Calculated properties

When the (10-10) surface of LaRhIn in P-62m (13.1 Å film) is calculated with MS0 (remark: doubtful: it includes the strain energy of another functional's geometry), the surface energy σ is 1.06 J/m². We ran SevenNet-l3i5 (machine-learned potential) on Au at a substitutional site in face-centered tetragonal indium metal (1/32 substitution) and found that its energy of substitution is -0.09 eV. We ran DD-PBE0 on the neutral In vacancy (site 1 of 2) in In₄GaAlN₆ in P3 (36-atom simulation cell) and found that its computed widest band gap in the vicinity of the Fermi level is 0.723 eV, its computed HOMO-LUMO gap is 0.723 eV, its total magnetic moment per cell is 3 Bohr magnetons and its largest single-site spin moment (m_max) is 0.651 Bohr magnetons. We ran r2SCAN+SOC on Cd substituting for In (site 2 of 3) in Ag3CuIn4Te8 in P-4 (1 in 8) (remark: doubtful: it includes the strain energy of another functional's geometry) and found that its energy of substitution is 0.30 eV. We ran r2SCAN on Sc2RhGa8 in P4/mmm and found that its unit-cell parameter a is 4.154 Å and its unit-cell edge length c is 10.74 Å. We ran HSE06 on a (010)-oriented surface of ScBiSe₃ in P2₁/m (thickness t = 7.9 Å) and found that its surface energy σ is 0.45 J/m². When BeSiAs₂ in Pmn2₁ is calculated with rSCAN, the CBM effective mass is 0.33 m_0. We ran HSEsol on a (112̄0)-oriented surface of PdNi₃GeSi in P3m1 (thickness t = 7.9 Å) and found that its electronic DOS in a window of about ±0.2 eV centered on the Fermi energy is 0.409 states/eV per atom. We ran r2SCAN on a thin film exposing the (100) face of Ru₂Co₃ (t_film ≈ 11 Å, surface ∥ parent {211}_cubic, outermost Ru → Fe) (remark: doubtful) and found that its vacuum work function is 4.54 eV. We ran r2SCAN+rVV10 on LiLuSeS in P1 and found that its direction-averaged hole mass mh (harmonic mean) is 0.704 m_0 and its formation energy referenced to the R3̄m phases of LiLuS₂ and LiLuSe₂ is 6.445 meV/atom. We ran LDA on substitutional vanadium on the W site (site 5 of 5) in W₅MoIr₅Cu in Pm (1/10 substitution) and found that its electronic DOS in a window of about ±0.4 eV centered on the Fermi energy is 0.638 states/eV per atom. We ran r2SCAN+D3(BJ) on a neutral O self-interstitial in LaTaN₂O in Pbcm (40-atom cell, μi = μi(pure element)) and found that its E_form is -0.30 eV. When MgSnZn2O4 in Pmm2 is calculated with DSH, the computed widest band gap in the vicinity of the Fermi level is 2.420 eV and the computed HOMO-LUMO gap is 2.420 eV. We ran HSE06 on NiAgCu4Al2 in R3m (remark: doubtful: it includes the strain energy of another functional's geometry) and found that its ΔEf is -0.16 eV atom⁻¹. When a sheet of ScSbSe3 in P21/m (1 layer) is calculated with HISS, the computed minimum vertical band gap is 1.948 eV. We ran HSE06 on the (010) surface of AgCuNiSn in P21/m (8.6 Å film) (remark: doubtful: it includes the strain energy of another functional's geometry) and found that its surface energy σ is 0.98 J/m².